Simulation summary

AlGa$_3$TeSe$_2$S (Pm) was studied in MS2 (remark: doubtful: it includes the strain energy of another functional's geometry), where its ΔE$_{mix}$ vs. Pm Ga$_4$TeSe$_2$S and Pm Al$_4$TeSe$_2$S equals 7.500 meV per atom.

Al$_3$GaTeSe$_2$S (Pm) was studied in HISS+SOC (remark: doubtful: it includes the strain energy of another functional's geometry), where its ΔE$_{mix}$ vs. Pm Ga$_4$TeSe$_2$S and Pm Al$_4$TeSe$_2$S equals -16.04 meV per atom.